crystal  case  functional  remark  activation barrier relative to the adsorbed state [eV]  saddle-point energy relative to the separated reactants [eV]  backward barrier from the adsorbed products [eV]  effective energy barrier including the desorption step (largest climb from any state to any later state) [eV]
OH-terminated α-cristobalite SiO2(101), 4.9 single SiOH/nm²  reaction O-TaCl4* + AlEt3 → O-TaEtCl3* + AlEt2Cl (ligand swap with a co-reactant; following O-H* + TaCl5 → O-TaCl4* + HCl; the grafted Ta is bonded to one O and one OH of the surface), slab model with a 1.63 nm² lateral cell  rev-vdW-DF2//r2SCAN+rVV10  not checked against measurements; a lower path may exist  0.38  -0.77  0.75  1.24